Calculated properties

Q: What does r²SCAN+rVV10 give for baddeleyite-type ScOF?
A: The E_f is -4.13 eV per atom.

Task: estimate the DFT (r2SCAN) result for nordenskiöldine (CaSnB2O6).
Answer: E_f -2.63 eV per atom

Task: estimate the DFT (PBE) result for Nb4Sc (P4/nmm).
Answer: E_f 0.04 eV per atom

Q: What does HSE06+D3 give for SnNaN (P63mc)?
A: The E_f is -0.17 eV per atom.